Computed values

r2SCAN molecular dynamics run on WS2, PKA on the W sublattice, 2H polytype, bonded to 6 S, 150-atom cell at 0 K, at r2SCAN+rVV10's lattice, kicked about 3° off [0001], 48° from pointing at a bonded neighbour, on a line that passes 0.2 Å from the S atom 4.7 Å ahead finished: peak displacement of the struck atom (6.91 eV recoil) = 0.93 Å, peak displacement of the struck atom (11.9 eV recoil) = 1.46 Å, peak displacement of the struck atom (14.3 eV recoil) = 1.79 Å, peak displacement of the struck atom (15.7 eV recoil) = 2.65 Å, peak displacement of the struck atom (17.2 eV recoil) = 2.97 Å